Within r2SCAN, Pt$_4$Ac$_2$Ge [P2$_1$/m] is found to have a crystal density of 13.88 g/cc, an energy above the convex hull of competing phases of 7 meV atom⁻¹, a cohesive energy of 5.89 eV atom⁻¹ and a D(E$_F$) of 0.46 per eV per atom. Within r2SCAN, orthorhombic perovskite VScO$_3$ is found to have a crystal density of 4.66 g/cc, an energy above the convex hull of competing phases of 40 meV atom⁻¹ and a cohesive energy of 6.66 eV atom⁻¹. calcite LuBO$_3$ [R$\bar{3}$c] was studied in r2SCAN, where its crystal density equals 6.84 g/cc, its energy above the convex hull of competing phases equals 8 meV atom⁻¹ and its cohesive energy equals 7.09 eV atom⁻¹. Experiment gives LuBO3 (phase not stated) a density of 6.9 g/cm³. Within r2SCAN, BaB4O7 [Pnma] is found to have a crystal density of 4.55 g/cc, an energy above the convex hull of competing phases of -13 meV atom⁻¹ and a cohesive energy of 6.70 eV atom⁻¹. Experiment gives BaB4O7 (monoclinic, P21/c) a density of 3.57 g/cm³ (single crystal). Within r2SCAN, GaZnNi [Pnma] is found to have a crystal density of 8.33 g/cc, an energy above the convex hull of competing phases of 92 meV atom⁻¹, a cohesive energy of 3.23 eV atom⁻¹ and a D(E$_F$) of 0.34 per eV per atom. Within r2SCAN+rVV10, SrSiF$_6$ [Fm$\bar{3}$m] is found to have a crystal density of 2.79 g/cc, an energy above the convex hull of competing phases of 78 meV atom⁻¹ and a cohesive energy of 5.26 eV atom⁻¹. Within r2SCAN, stannite Cu2CdSiTe4 [I-42m] is found to have a crystal density of 5.77 g/cc, an energy above the convex hull of competing phases of 10 meV atom⁻¹ and a cohesive energy of 3.06 eV atom⁻¹. When it is measured, the density is 5.8811 g/cm³ (tetragonal, calculated from X-ray cell). Within r2SCAN, Pt$_{16}$MoY$_{15}$P$_{16}$ [Fmm2] (spin polarization neglected) is found to have a crystal density of 9.33 g/cc, a cohesive energy of 5.84 eV atom⁻¹ and a D(E$_F$) of 0.402 per eV per atom. TiV3C2As2 [P3m1] was studied in PBEsol, where its crystal density equals 6.57 g/cc, its energy above the convex hull of competing phases equals -15 meV atom⁻¹ and its D(E$_F$) equals 0.33 per eV per atom. Pt$_2$NdB [P6$_2$22] was studied in r2SCAN, where its crystal density equals 13.19 g/cc, its energy above the convex hull of competing phases equals -62 meV atom⁻¹ and its D(E$_F$) equals 0.25 per eV per atom. Within r2SCAN, PdHf$_{15}$C$_8$N$_8$ [P1] is found to have a crystal density of 12.76 g/cc, an energy above the convex hull of competing phases of 91 meV atom⁻¹, a cohesive energy of 7.63 eV atom⁻¹ and a D(E$_F$) of 0.16 per eV per atom. Mo$_{15}$NbCa$_8$O$_{32}$ [C2/m] was studied in r2SCAN+U, where its crystal density equals 5.13 g/cc and its energy above the convex hull of competing phases equals 76 meV atom⁻¹. Al$_3$PdNb$_2$ [P6$_3$/mmc] was studied in r2SCAN, where its crystal density equals 6.62 g/cc, its energy above the convex hull of competing phases equals -64 meV atom⁻¹, its cohesive energy equals 5.26 eV atom⁻¹ and its D(E$_F$) equals 0.24 per eV per atom. Within r2SCAN, Al$_{17}$La$_2$ [R$\bar{3}$m] is found to have a crystal density of 3.50 g/cc, an energy above the convex hull of competing phases of 23 meV atom⁻¹, a cohesive energy of 3.81 eV atom⁻¹ and a D(E$_F$) of 0.49 per eV per atom. MgSr$_{23}$Ba$_8$O$_{32}$ [Pmmm] was studied in PBE0, where its crystal density equals 5.25 g/cc and its energy above the convex hull of competing phases equals 71 meV atom⁻¹. Within r2SCAN, In$_2$Ag$_3$Ca [C2/m] is found to have a crystal density of 7.47 g/cc, an energy above the convex hull of competing phases of 35 meV atom⁻¹, a cohesive energy of 2.84 eV atom⁻¹ and a D(E$_F$) of 0.35 per eV per atom. Within r2SCAN, GaMg$_2$SbN$_4$ [Pc] is found to have a crystal density of 4.77 g/cc, an energy above the convex hull of competing phases of -15 meV atom⁻¹ and a cohesive energy of 4.07 eV atom⁻¹. Bi$_3$CaBa [Imm2] was studied in r2SCAN+rVV10, where its crystal density equals 7.53 g/cc, its energy above the convex hull of competing phases equals 51 meV atom⁻¹, its cohesive energy equals 3.22 eV atom⁻¹ and its D(E$_F$) equals 0.47 per eV per atom. Within r2SCAN+rVV10, WZn$_8$Mg$_{23}$Te$_{32}$ [P$\bar{4}$2m] is found to have a crystal density of 4.34 g/cc, an energy above the convex hull of competing phases of 75 meV atom⁻¹, a cohesive energy of 3.05 eV atom⁻¹ and a D(E$_F$) of 0.00 per eV per atom. BiAu$_5$Pd$_6$ [Immm] was studied in r2SCAN, where its crystal density equals 15.11 g/cc, its energy above the convex hull of competing phases equals 0 meV atom⁻¹, its cohesive energy equals 3.82 eV atom⁻¹ and its D(E$_F$) equals 0.30 per eV per atom. CaGe$_7$P$_{10}$ [P1] was studied in r2SCAN, where its crystal density equals 3.63 g/cc, its energy above the convex hull of competing phases equals 72 meV atom⁻¹ and its cohesive energy equals 3.62 eV atom⁻¹. Within r2SCAN+rVV10, InSbSe$_2$ [R$\bar{3}$m] is found to have a crystal density of 6.15 g/cc, an energy above the convex hull of competing phases of 162 meV atom⁻¹, a cohesive energy of 3.04 eV atom⁻¹ and a D(E$_F$) of 0.04 per eV per atom. Within HSEsol, RuTi$_{12}$Zr$_3$Ba$_{16}$O$_{48}$ [P1] is found to have a crystal density of 6.32 g/cc and an energy above the convex hull of competing phases of 2 meV atom⁻¹. Within r2SCAN, Ir$_4$SrGe$_6$ [I$\bar{4}$2m] is found to have a crystal density of 10.77 g/cc, an energy above the convex hull of competing phases of 10 meV atom⁻¹, a cohesive energy of 5.34 eV atom⁻¹ and a D(E$_F$) of 0.16 per eV per atom.